Computed values

Formula; Symmetry; Case; Theory; Remark; Result
cubic Laves phase TaCr2; -; Sn atom occupying a Ta lattice site (Sn_Ta), 1 out of 8; PET-OMat-S (machine-learned potential); -; substitutional energy 0.84 eV
Ba5Bi2P; P-1, triclinic; neutral Bi vacancy (V_Bi), calculated in a cell of 32 atoms; DFT-r2SCAN; -; "average outward movement of the atoms coordinating the defect site 0.041 Å; maximum change in position of a host atom 0.379 Å"
CsTlO2; R-3m, rhombohedral; neutral Tl vacancy (V_Tl), calculated in a cell of 28 atoms; mBEEF; -; "cell spin magnetic moment 3 μB; largest single-site spin moment (m_max) 0.331 μB"
Y2PtAl(110) surface; P4/mmm, tetragonal; 12.5 Å thick layer; SG4; -; calculated bandgap 0.00 eV
Zr3NO; R-3; -; DFT-PBEsol; -; ΔHf -1.93 eV per atom
CoNi2Cu; I4/mmm; (100) surface, 3.5 Å film; WC; doubtful: it includes the strain energy of another functional's geometry; surface energy σ 2.35 J m-2
K2PdS2; Cmc21; (010) surface, 11.5 Å film; AM05; -; electron affinity 2.56 eV
A15 Nb3Si; Pm-3n; Pt substituting for Si, 1 in 8; DFT-r2SCAN; -; DOS within ~0.4 eV of EF 0.931 states/eV per atom
TiPdSi2; P4/mmm, tetragonal; -; DFT-r2SCAN; -; DOS within ~0.4 eV of EF 0.486 states/eV per atom
Mn2AuC; R-3m, rhombohedral; -; TM; -; "DOS within ~0.4 eV of EF 0.489 states/eV per atom; spin polarization near the Fermi level -37.95 %; largest single-site spin moment (m_max) 2.749 μB"
MgGa2SnN4; Pm, monoclinic; neutral Ga vacancy (V_Ga) (site 2 of 2), calculated in a cell of 32 atoms; DFT-PBEsol; -; "cell spin magnetic moment 3 μB; largest single-site spin moment (m_max) 0.590 μB"
Cd5Zn3S7Se; P3m1; P substituting for S (site 5 of 7), 1 in 21; DFT-r2SCAN; doubtful: the moment doesn't fit the electron count, so bands are partly filled on this k-mesh; "cell spin magnetic moment 0.510 μB; largest single-site spin moment (m_max) 0.124 μB"
Fe6GaGe; P4/mmm, tetragonal; -; DFT-PBEsol; -; "DOS within ~0.4 eV of EF 0.667 states/eV per atom; spin polarization near the Fermi level -44.94 %; largest single-site spin moment (m_max) 2.281 μB"
AgIn2PTe2; I-4m2; -; DFT-r2SCAN; -; "stiffness matrix element C44 22.25 GPa; Poisson's ratio νH in the Hill approximation 0.337; longitudinal wave velocity of the polycrystalline aggregate 3.641 km s⁻¹; shear sound speed (polycrystalline) 1.804 km s⁻¹; ΘD (elastic) 191.9 K"
TiVO4; P2_1/m, monoclinic; -; DFT-r2SCAN; -; largest single-site spin moment (m_max) 0.783 μB
Rb2ZrCl4Br2; I4/m, tetragonal; -; DFT-PBEsol; -; "shear modulus (VRH average) 4.94 GPa; Young's modulus (Voigt–Reuss–Hill average) 12.81 GPa; stiffness matrix element C11 19.72 GPa; stiffness matrix element C12 4.91 GPa; stiffness matrix element C13 7.42 GPa"
CdAs2(010) surface; Pna2_1, orthorhombic; 8.5 Å thick layer; PET-OMAD-S+D3(BJ) (machine-learned potential); -; surface energy σ 0.81 J m-2
ordered Hf0.5Ti0.5NiCuGa; P-4m2, tetragonal; neutral Hf vacancy (V_Hf), 32-atom host supercell, chemical potentials taken from the elemental phases; r²SCAN+SOC; doubtful: it includes the strain energy of another functional's geometry; formation enthalpy 0.89 eV
Fe3AlGe; R-3m; (10-11) surface, 16.8 Å film; HISS; -; "DOS within ~0.2 eV of EF 0.260 states/eV per atom; spin polarization near the Fermi level 14.15 %; largest single-site spin moment (m_max) 2.913 μB"
InGaAl3Sb5; Cm; (010) surface, 8.8 Å film; DFT (LDA); doubtful: it includes the strain energy of another functional's geometry; surface energy σ 0.68 J m-2
La3Mn2N5(100) surface; Immm, orthorhombic; 3.6 Å thick layer; DFT (LDA); not the ground state; net spin moment 0.78 μB per atom
TaRhAl2(110) surface; P4/mmm, tetragonal; 12.4 Å thick layer; DFT-r2SCAN; -; WF 4.49 eV
Pd4Au3Sn; I4/mmm, tetragonal; -; DFT-r2SCAN; -; calculated bandgap 0.00 eV
TiTa2Mo6; P-31m, trigonal; -; DFT-r2SCAN; -; "a-axis length 7.735 Å; unit-cell parameter c 2.810 Å; mass density 11.24 g/cc; mean nearest-neighbour (NN) spacing 2.722 Å; mean bond length at the Ta site for 8-fold coordination 2.774 Å"